the transition state for diffusion of P into the stepped Ir(211) surface, 1.4 P atoms/nm², between its most stable site on the surface and that up to 2.15 Å deep; rev-vdW-DF2 (remark: the saddle leads to a state with a displaced host atom); vibrational frequency of P in the fixed host (lower of two modes across the path) 286 cm⁻¹; vibrational frequency of P in the fixed host (higher of two modes across the path) 432 cm⁻¹
phosphorus atom adsorbed on the (100) surface of copper, 1.7 phosphorus atoms per square nanometre, energetically most favourable site; rev-vdW-DF2; vibrational frequency of P in the fixed host (lowest of three modes) 247 cm⁻¹; vibrational frequency of P in the fixed host (middle of three modes) 250 cm⁻¹; vibrational frequency of P in the fixed host (highest of three modes) 269 cm⁻¹